First-principles data

BCl3 adsorption complex on Si0.5Ge0.5(100)-(2x1) at an chlorine coverage of one atom per dimer atom, coverage 0.82 per nm², intact
functional: r2SCAN+rVV10
remark: one random arrangement of the alloy
minimum non-bonding separation of adsorbate B from surface Cl: 3.29 Å
maximum change in B–Cl bond length upon adsorption: 0.004 Å